Simulation summary

| formula | symmetry | case | theory | remark | result |
|---|---|---|---|---|---|
| gas-phase dissociative ionization e⁻ + GeH(OMe)3 → GeH(OMe)2⁺ + OCH3 + 2 e⁻ | - | - | B2GP-PLYP-D3(BJ)//ωB97X-D3(BJ) | not checked against measurements | thermodynamic threshold energy at 0 K 10.88 eV |
| rutile stannic oxide | P4_2/mnm | point defect Ag_i | DD-RSH-CAM | - | nearest-neighbour Ag–O distance, charge state +3 1.88 angstrom; nearest-neighbour Ag–O distance, charge state +2 1.98 angstrom; nearest-neighbour Ag–O distance, charge state +1 2.16 angstrom |
| gas-phase reaction RhCl(PF3)2 → Rh(PF3)2 + Cl | - | - | PBE0-D3(BJ) | not checked against measurements | heat of reaction, ΔH, at 298 K 357.2 kJ/mol; ΔS_reaction (T = 298 K, P = 1 bar) 149 J/(mol K) |
| gas-phase reaction Si(NMe2)3(NiPr2) → SiH(NMe2)3 + iPrN=CMe2 | - | - | CCSD(T)//PBE0-D3(BJ) | not checked against measurements | Δ‡H at 298 K (one step) 311.4 kJ/mol |
| clean Mo(110) | - | ordered monolayer of the thiol C6H6S (R-SH → RS* + ½ H2, R = phenyl) | optB88-vdW on rev-vdW-DF2 geometries | this kind of calculation missed its lab check | grafting density σ with minimum energy per molecule (σ = 3.58, 4.09 or 4.77) 3.58 molecules/nm² |
| Si(100)-(2×1), with one H on each dimer atom, carrying the product of MoO2Br2 → MoOBr2(H)* + O* (with what it took from the surface in brackets) | - | H2 adsorbed, lateral cell area 1.18 nm², under 10 Pa of gas | transition-state theory on r²SCAN+rVV10 | not checked against measurements | log10(θ) at adsorption-desorption equilibrium for the intact molecule, 250 °C, reactions ignored -7.3 |
| pair of neutral Li and Zr atoms in vacuum | - | vs. E_cm, classical scattering on the repulsive part of V(r), lowest state found | scalar-relativistic MP2 | not checked against measurements | MTCS at 100 eV 2.04 Å²; MTCS at 300 eV 1.03 Å²; MTCS at 1000 eV 0.434 Å²; MTCS at 3000 eV 0.160 Å² |
| a-In–Ga–Zn–O with cation ratio In:Ga:Zn = 1:2:1 | - | O atom (bonded to 1 In, 1 Ga and 1 Zn; 3.36 Å from the defect) at interstitial H (charge +1; as a hydroxyl; nearest metals In at 2.5 Å, Ga at 2.5 Å, In at 2.6 Å, Ga at 3.0 Å and Ga at 3.0 Å) | LAK on r²SCAN geometries | such values missed their lab check; a learned potential made the glass; includes a lasting rearrangement of the glass | ¹⁷O quadrupolar coupling constant C_Q 5.29 MHz |
| gas-phase dissociative ionization e⁻ + ZnMe(vinyl) → ZnMe + C2H3⁺ + 2 e⁻ | - | - | r²SCAN-D4//ωB97X-D3(BJ) | not checked against measurements | thermodynamic threshold energy at 0 K 12.00 eV |
| gaseous Mg(tBu)Cl⁻ | - | doublet, anion of: (tert-butyl)chloromagnesium | ωB97X-D3(BJ) | - | central atom–ligand distance d(Mg–C) 2.174 angstrom; distance between the magnesium and chlorine atoms 2.324 angstrom; angle C-Mg-Cl 113 deg |
| gaseous Mo(iPrCp)2H2⁻ | - | doublet, anion of: dihydridobis(isopropylcyclopentadienyl)molybdenum | ωB97X-D3(BJ) | the ion is at best metastable | vibrational zero-point energy 9.555 eV |
| gas-phase reaction Sb(NEtMe)3 + NH3 → Sb(NH2)(NEtMe)2 + HNEtMe | - | - | transition-state theory on PBE0-D3(BJ) | not checked against measurements; the barrier from the reactants' complex may be much higher | log10 of the pseudo-first-order rate constant in s⁻¹ at 100 Pa of co-reactant and 200 °C -5.8; log10 of the pseudo-first-order rate constant in s⁻¹ at 100 Pa of co-reactant and 300 °C -4.4; log10 of the pseudo-first-order rate constant in s⁻¹ at 100 Pa of co-reactant and 400 °C -3.4 |
| amorphous Al2O3 with 7.2 F per nm² | - | tricarbonyl(trimethylenemethane)ruthenium adsorbed, 1.11 nm² cell, gas at 10 Pa | transition-state theory on HSE06-D3(BJ)//r²SCAN+rVV10 | not checked against measurements; one patch of a glass that a learned potential made; the slab has a lower form | log10(θ) at adsorption-desorption equilibrium for the intact molecule, 250 °C, reactions ignored -3.9 |
| gas-phase dissociation WMe6 → WMe5 + CH3 | - | - | r²SCAN-D4//ωB97X-D3(BJ) | not checked against measurements | bond dissociation energy (BDE) at 0 K 1.37 eV |
| gas-phase dissociative ionization e⁻ + TiCl3(OEt) → TiCl3⁺ + OEt + 2 e⁻ | - | - | r²SCAN-D4//ωB97X-D3(BJ) | not checked against measurements; a structure keeps a stray imaginary mode | thermodynamic threshold energy at 0 K 12.84 eV |
| (0001) surface of GaN with hydrogen coverage outside the reaction site and a single aluminum atom in the nearest like top-layer position not bonded to that site | - | reaction NH3(g) + CH3* → NH2* + CH4(g) (exchange with a surface group; the molecule's H atom bonds to the surface group's C atom, and the rest of the molecule stays on the surface) at a surface Ga atom, H coverage of 3/4 monolayer, adjacent Ga-H group, surface supercell of 1.05 nm² | transition-state theory on HSE06-D3(BJ)//r²SCAN+rVV10 | not checked against measurements | log10(rate/s⁻¹) per free site from the gas at 1 Torr, 700 °C 3.9; log10(rate/s⁻¹) per free site from the gas at 1 Torr, 900 °C 3.6; log10(rate/s⁻¹) per free site from the gas at 1 Torr, 1100 °C 3.5; log10 of the surface reaction rate constant in s⁻¹, starting from the adsorbed state, at 700 °C 5.4; log10 of the surface reaction rate constant in s⁻¹, starting from the adsorbed state, at 900 °C 6.7; log10 of the surface reaction rate constant in s⁻¹, starting from the adsorbed state, at 1100 °C 7.6 |
| S in place of one W atom 3.1 Å below the Si-terminated tetragonal WSi2(112) surface | - | S relaxes off the site | BEEF-vdW on rescaled rev-vdW-DF2 geometries | the same calculation in rev-vdW-DF2 missed its lab check on pure metals | ΔE for host + H2S(g) → host with S replacing one W + H2(g) + W(s) 3.62 eV; E_seg (vs. equivalent site 5.1 Å deep, negative when this site is preferred) -0.82 eV |
| reaction Ti(CH3)2Cp2* → Ti(CH3)Cp2* + CH3* on Al-terminated Al3Ti(110) | - | - | harmonic transition-state theory on r²SCAN+rVV10//rev-vdW-DF2 | the same calculation in rev-vdW-DF2 missed its lab check on barriers; may include the slab's own magnetism; it probably has a faster way to split; an earlier saddle may be higher | log10 of the forward rate constant in s⁻¹ at 200 °C 12.6; log10 of the forward rate constant in s⁻¹ at 300 °C 12.8; log10 of the forward rate constant in s⁻¹ at 400 °C 12.9; log10 of the reverse rate constant in s⁻¹ at 300 °C, per site at unit coverages 10.0; log₁₀ of the surface reaction probability per collision from the gas phase at 300 °C 0.0 |
| gaseous MoMeCl5 | - | name: pentachloro(methyl)molybdenum | ωB97M-V without VV10//ωB97X-D3(BJ) | - | permanent dipole moment 2.10 D |
| 4H-carborundum | - | point defect B_Si, 4H phase, defect on the Si h site, charge state -1, without free-carrier scattering, orientationally averaged | PBEsol (partly with r²SCAN force constants) + T-matrix and Boltzmann transport | the same calculation in r2SCAN missed its lab check on dopants that give free carriers; the defect's scattering is probably a little low | κ_ph (T = 300 K, n_def = 1 × 10¹⁷ cm⁻³) 425 W m⁻¹ K⁻¹; κ_L at room temperature with 1 × 10¹⁸ defects/cm³ 424 W m⁻¹ K⁻¹; lattice heat conductivity for 1 × 10¹⁹ defects per cubic centimeter at room temperature 416 W m⁻¹ K⁻¹; 300 K lattice thermal conductivity at a defect density of 1E20 cm-3 357 W m⁻¹ K⁻¹; κ_L at room temperature with 1 × 10²¹ defects/cm³ 209 W m⁻¹ K⁻¹ |
| free-standing (011) slab of polar orthorhombic (Pca21) ZrO2 with 6 cation layers | - | polar along c, F⁻ addition (positive face) paired with O-to-F exchange (negative face), 1 of each per cell, in-plane area 38 Å² | LDA on r²SCAN+rVV10 geometries | not checked against measurements; rough, as the bare film leaves this phase | total-energy change from the pristine slab per charge pair introduced at the surfaces, with HF as reactant and H2O as product (negative = exothermic) -1.633 eV |
| Hf0.5Zr0.5O2 in the tetragonal P42/nmc phase with 6.25% germanium substitution on the cation sublattice | - | on a (001) polar-phase template at -1% epitaxial strain, in its own energetically favored orientation, one Hf15Zr15Ge2O64 quasirandom configuration | r²SCAN+rVV10 | - | Ge effective coordination number 4.0; average bond length of Ge 1.789 angstrom; Hf effective coordination number 6.3; average bond length of Hf 2.113 angstrom; Zr effective coordination number 6.6; average bond length of Zr 2.137 angstrom |
| β-trisilicon tetranitride | - | (O_N + Mg_Si) complex, charge +1, spin 1, on the N site with 3 Si at a mean 1.74 Å, about C1 symmetry, nucleus: Si with 4 N at 1.72 to 1.74 Å, 4.11 Å from the atom with the most spin, mean of 2 alike | HSE | the isotropic part lacks core polarization | ²⁹Si HFC A_xx (principal value of smallest magnitude) 13.5 MHz; median-magnitude eigenvalue of A(²⁹Si) 13.6 MHz; largest-magnitude principal value of the ²⁹Si hyperfine tensor 13.9 MHz |
| reactant-side complex (gas-phase protolysis, Al(CH3)3 + N2H4 → Al(NH2NH)(CH3)2 + CH4) | - | spin-zero state | PW6B95-D3(BJ)//ωB97X-D3(BJ) | not checked against measurements | relative enthalpy at 298 K (vs. separated reactants) -100.0 kJ/mol |